{"formula": "MnFeCo2", "sg": "No. 44", "xc": "r2SCAN", "elastic constant C44 [GPa]": 66.6, "elastic constant C55 [GPa]": 123, "elastic constant C66 [GPa]": 150}
{"formula": "Y3ZnN", "sg": "Cmcm", "xc": "r2SCAN", "elastic constant C11 [GPa]": 156, "elastic constant C12 [GPa]": 50.3, "elastic constant C13 [GPa]": 48.8, "elastic constant C22 [GPa]": 127, "elastic constant C23 [GPa]": 50.1, "elastic constant C33 [GPa]": 143}
{"formula": "MnFeCo4Ga2", "sg": "No. 166", "xc": "r2SCAN", "elastic constant C11 [GPa]": 362, "elastic constant C12 [GPa]": 122, "elastic constant C13 [GPa]": 83.6, "elastic constant C33 [GPa]": 392, "elastic constant C44 [GPa]": 83.4, "elastic constant C14 [GPa]": -48.0}
{"formula": "FeIr4CuGa2", "sg": "P4/mmm", "xc": "r2SCAN", "elastic constant C11 [GPa]": 413, "elastic constant C12 [GPa]": 144, "elastic constant C13 [GPa]": 210, "elastic constant C33 [GPa]": 341, "elastic constant C44 [GPa]": 132, "elastic constant C66 [GPa]": 65.1}
{"formula": "ZrAuGa", "sg": "No. 187", "xc": "r2SCAN", "elastic constant C11 [GPa]": 249, "elastic constant C12 [GPa]": 126, "elastic constant C13 [GPa]": 83.9, "elastic constant C33 [GPa]": 187, "elastic constant C44 [GPa]": 81.7}
{"formula": "Sc2Ti2CBi2", "sg": "I4/mmm", "xc": "r2SCAN", "elastic constant C11 [GPa]": 158, "elastic constant C12 [GPa]": 36.8, "elastic constant C13 [GPa]": 29.0, "elastic constant C33 [GPa]": 176, "elastic constant C44 [GPa]": 28.5, "elastic constant C66 [GPa]": 52.3}
{"formula": "La4C2N5", "sg": "No. 12", "xc": "r2SCAN", "elastic constant C44 [GPa]": 57.5, "elastic constant C55 [GPa]": 89.9, "elastic constant C66 [GPa]": 60.8, "elastic constant C15 [GPa]": 10.7, "elastic constant C25 [GPa]": -11.9, "elastic constant C35 [GPa]": 3.1}
{"formula": "Y4ZnGe3", "sg": "No. 25", "xc": "r2SCAN", "elastic constant C11 [GPa]": 143, "elastic constant C12 [GPa]": 64.1, "elastic constant C13 [GPa]": 28.5, "elastic constant C22 [GPa]": 135, "elastic constant C23 [GPa]": 42.6, "elastic constant C33 [GPa]": 167}
{"formula": "strontium stannate", "sg": "No. 15", "xc": "r2SCAN", "remark": "elastically unstable", "elastic constant C11 [GPa]": 164, "elastic constant C12 [GPa]": 95.2, "elastic constant C13 [GPa]": 58.0, "elastic constant C22 [GPa]": 154, "elastic constant C23 [GPa]": 98.6, "elastic constant C33 [GPa]": 187}
{"formula": "MnTa2S6", "sg": "No. 12", "xc": "r2SCAN+rVV10", "elastic constant C11 [GPa]": 39.9, "elastic constant C12 [GPa]": 9.6, "elastic constant C13 [GPa]": 16.4, "elastic constant C22 [GPa]": 216, "elastic constant C23 [GPa]": 29.2, "elastic constant C33 [GPa]": 175}
{"formula": "spinel MnSc2Se4", "xc": "r2SCAN", "elastic constant C11 [GPa]": 85.7, "elastic constant C12 [GPa]": 53.7, "elastic constant C44 [GPa]": 30.6}
{"formula": "CoPd2", "sg": "No. 71", "xc": "r2SCAN", "elastic constant C44 [GPa]": 96.3, "elastic constant C55 [GPa]": 23.6, "elastic constant C66 [GPa]": 90.0}
{"formula": "Ba2Mn2OSe2F2", "sg": "No. 139", "xc": "r2SCAN", "elastic constant C11 [GPa]": 118, "elastic constant C12 [GPa]": 61.6, "elastic constant C13 [GPa]": 44.6, "elastic constant C33 [GPa]": 73.6, "elastic constant C44 [GPa]": 37.7, "elastic constant C66 [GPa]": 45.1}
{"formula": "LT-magnesium nickel hydride", "xc": "r2SCAN", "elastic constant C44 [GPa]": 42.7, "elastic constant C55 [GPa]": 44.4, "elastic constant C66 [GPa]": 34.5, "elastic constant C15 [GPa]": 8.7, "elastic constant C25 [GPa]": 4.3, "elastic constant C35 [GPa]": -7.8}
{"formula": "Mn5B2P", "sg": "I4/mcm", "xc": "r2SCAN", "elastic constant C11 [GPa]": 372, "elastic constant C12 [GPa]": 102, "elastic constant C13 [GPa]": 114, "elastic constant C33 [GPa]": 268, "elastic constant C44 [GPa]": 160, "elastic constant C66 [GPa]": 148}
{"formula": "C9H18ClN", "sg": "No. 4", "xc": "r2SCAN+rVV10", "elastic constant C44 [GPa]": 6.1, "elastic constant C55 [GPa]": 2.5, "elastic constant C66 [GPa]": 6.2, "elastic constant C15 [GPa]": 0.3, "elastic constant C25 [GPa]": 2.6, "elastic constant C35 [GPa]": -1.4}
{"formula": "La4SiAs2Se", "sg": "No. 10", "xc": "r2SCAN+rVV10", "elastic constant C11 [GPa]": 122, "elastic constant C12 [GPa]": 36.9, "elastic constant C13 [GPa]": 48.2, "elastic constant C22 [GPa]": 116, "elastic constant C23 [GPa]": 50.3, "elastic constant C33 [GPa]": 106}
{"formula": "ScHf3Ge4", "sg": "No. 6", "xc": "r2SCAN", "elastic constant C46 [GPa]": -2.7}
{"formula": "SrZn2Si2", "sg": "No. 139", "xc": "r2SCAN", "elastic constant C11 [GPa]": 132, "elastic constant C12 [GPa]": 38.8, "elastic constant C13 [GPa]": 39.6, "elastic constant C33 [GPa]": 149, "elastic constant C44 [GPa]": 51.0, "elastic constant C66 [GPa]": 40.8}
{"formula": "Dy4Ni2InGe4", "sg": "No. 12", "xc": "r2SCAN", "elastic constant C46 [GPa]": 5.9}
{"formula": "MnCo2Ni8", "sg": "No. 12", "xc": "r2SCAN", "elastic constant C46 [GPa]": -6.8}
{"formula": "Lu2FeB6", "sg": "Pbam", "xc": "r2SCAN", "elastic constant C44 [GPa]": 187, "elastic constant C55 [GPa]": 189, "elastic constant C66 [GPa]": 237}
{"formula": "YSc3Ni2", "sg": "No. 26", "xc": "r2SCAN", "elastic constant C44 [GPa]": 27.3, "elastic constant C55 [GPa]": 35.4, "elastic constant C66 [GPa]": 32.3}
{"formula": "C10H8N2O6V2Zn", "sg": "No. 2", "xc": "r2SCAN+rVV10", "elastic constant C45 [GPa]": 4.9, "elastic constant C46 [GPa]": 1.1, "elastic constant C56 [GPa]": -1.7}
{"formula": "BaLaAgS3", "sg": "No. 12", "xc": "r2SCAN+rVV10", "elastic constant C46 [GPa]": -3.8}
{"formula": "Sc4In3", "sg": "No. 148", "xc": "r2SCAN", "elastic constant C11 [GPa]": 134, "elastic constant C12 [GPa]": 48.4, "elastic constant C13 [GPa]": 34.5, "elastic constant C33 [GPa]": 135, "elastic constant C44 [GPa]": 27.3, "elastic constant C14 [GPa]": -10.6}
{"formula": "vanadium diselenide", "sg": "No. 42", "xc": "r2SCAN+rVV10", "remark": "elastically unstable", "elastic constant C44 [GPa]": -6.5, "elastic constant C55 [GPa]": 48.8, "elastic constant C66 [GPa]": 19.3}
{"formula": "Sc2NiGe", "sg": "No. 11", "xc": "r2SCAN", "elastic constant C46 [GPa]": 1.8}
{"formula": "Mg3Zn2Ga2", "sg": "Immm", "xc": "r2SCAN", "elastic constant C11 [GPa]": 67.0, "elastic constant C12 [GPa]": 30.3, "elastic constant C13 [GPa]": 41.3, "elastic constant C22 [GPa]": 147, "elastic constant C23 [GPa]": 37.5, "elastic constant C33 [GPa]": 126}
{"formula": "copper sulphate", "sg": "No. 11", "xc": "r2SCAN+rVV10", "elastic constant C46 [GPa]": 1.6}
{"formula": "TlNbO4", "sg": "P2/c", "xc": "r2SCAN", "elastic constant C44 [GPa]": 53.3, "elastic constant C55 [GPa]": 63.2, "elastic constant C66 [GPa]": 36.1, "elastic constant C15 [GPa]": 1.3, "elastic constant C25 [GPa]": -1.7, "elastic constant C35 [GPa]": 5.4}
{"formula": "Co2Ni2Ga", "sg": "No. 166", "xc": "r2SCAN", "elastic constant C11 [GPa]": 341, "elastic constant C12 [GPa]": 142, "elastic constant C13 [GPa]": 89.7, "elastic constant C33 [GPa]": 358, "elastic constant C44 [GPa]": 60.5, "elastic constant C14 [GPa]": -57.0}